Computed values

We ran DFT-r2SCAN on H substituting for O in B1 MgO (in the q = +1 charge state) and found that its d(H–Mg) for the 6 closest Mg atoms is 2.20 Å and its H–Mg stretching force constant for the 6 nearest Mg neighbors is -0.4 eV/Å².